KBa4GeSe4 (space group P-42m) was studied in r2SCAN, where its modulus of elasticity in shear equals 14 GPa and its modulus of elasticity in tension equals 36 GPa. AgZn<sub>3</sub>AlTeS<sub>4</sub> (space group P1) was studied in r2SCAN, where its volume equals 22 Å³/atom. KNa<sub>3</sub>Ba<sub>2</sub>O<sub>4</sub> (space group P2<sub>1</sub>/m) was studied in HSE06, where its calculated E<sub>g</sub>^dir equals 4.13 eV. BaTa<sub>18</sub>Mo<sub>16</sub>As<sub>4</sub> (space group P4/mmm) was studied in r²SCAN+rVV10, where its bulk modulus B equals 172 GPa. Within HSE06 with spin-orbit coupling, Be4Si3BC3N (space group P3m1) is found to have a calculated VBM–CBM gap of 1.0 eV. Within r²SCAN+rVV10, the (10-10) surface of NaTlF<sub>4</sub> (space group P6<sub>3</sub>mc) (against: Si) is found to have a semilocal ionization energy of 9.47 eV and a semi-local DFT electron affinity (EA) of 6.28 eV. Zn<sub>3</sub>In<sub>3</sub>GaAl<sub>3</sub>SnSbN<sub>12</sub> (space group P1) was studied in r²SCAN+rVV10, where its crystallographic density D<sub>x</sub> equals 6.01 g/cm³ and its cohesive energy equals 4.32 eV atom⁻¹. Within a learned potential (on structures that it relaxed and DFT didn't), InAsO4 (space group Cmcm) (ion: H, by: interstitial, directions: 1) is found to have an E<sub>m</sub> (H_i, lowest-barrier path, MLIP) of 0.26 eV. A neutral B vacancy defect (Vac<sub>B</sub>) in europium(II) metaborate (EuB<sub>2</sub>O<sub>4</sub>) (space group C2/c) (B-rich) was studied in r2SCAN, where its E<sub>f</sub> equals 0.7 eV. Within r2SCAN, CuPt2B (space group P6_3/mmc, No. 194) is found to have a crystallographic density D<sub>x</sub> of 15.21 g/cm³, an energy above the convex hull of competing phases of 109 meV per atom, a cohesive energy of 5.49 eV atom⁻¹ and a N(E<sub>F</sub>) of 0.48 per eV per atom. Within r2SCAN, BaVO<sub>3</sub>Br (space group Pnma) is found to have a crystallographic density D<sub>x</sub> of 4.87 g/cm³ and a cohesive energy of 5.50 eV atom⁻¹. Mg63Zn8SiN48 (space group P3) was studied in r2SCAN, where its crystallographic density D<sub>x</sub> equals 3.08 g/cm³, its energy above the convex hull of competing phases equals 77 meV per atom and its cohesive energy equals 3.73 eV atom⁻¹. MnCu<sub>3</sub>P<sub>2</sub> (space group R-3m) was studied in r2SCAN, where its bulk modulus B equals 54 GPa. Within r2SCAN, K<sub>2</sub>MoO<sub>3</sub>(SO<sub>4</sub>) (space group Cc) is found to have a calculated E<sub>g</sub>^dir of 4.15 eV. Sn2O3 (space group R-3) was studied in the study of doping limits (r²SCAN+rVV10, against HSE06's band edges), where its p-type pinning energy relative to the VBM equals 0.37 eV. Ba16GdSc15O40 (space group P1) was studied in HSE06, where its calculated VBM–CBM gap equals 4.1 eV. Within PBEsol, CaMg<sub>7</sub>O<sub>8</sub> (space group Fm-3m) is found to have a volume of 10 Å³/atom. RbTi5O8 (space group Cm) was studied in r2SCAN, where its crystallographic density D<sub>x</sub> equals 4.27 g/cm³, its energy above the convex hull of competing phases equals 58 meV per atom, its cohesive energy equals 6.33 eV atom⁻¹ and its N(E<sub>F</sub>) equals 0.25 per eV per atom. Within r²SCAN+U+rVV10, the (010) surface of Tl<sub>2</sub>W<sub>2</sub>O<sub>7</sub> (space group P2<sub>1</sub>/c) is found to have a valence band maximum below the vacuum level of 5.9 eV. The (20-21) surface of SrAg35 (space group P-6m2) was studied in r2SCAN, where its E<sub>surf</sub> equals 0.9 J/m². BaCu<sub>2</sub>O<sub>4</sub> (space group P4/mnc) was studied in r²SCAN+rVV10, where its volume equals 15 Å³/atom. Within HSEsol, Ag3Zn8GaAl4Te16 (space group P-4m2) is found to have a calculated VBM–CBM gap of 0.0 eV. Within OFR2, Ni3ZnGa3Ge (space group R-3m) is found to have a net magnetic moment μ of 0.0 Bohr magnetons per atom. Within HSE06, In<sub>4</sub>Sn<sub>3</sub>O<sub>12</sub> (space group P-1) is found to have a calculated E<sub>g</sub>^dir of 2.80 eV and a calculated SOC-corrected band gap of 2.76 eV. In the lab, In4Sn3O12 (R-3) shows an optical gap of 3.5 eV (rough estimate from transmission spectrum, degenerate n-type sputtered film, optical transmission).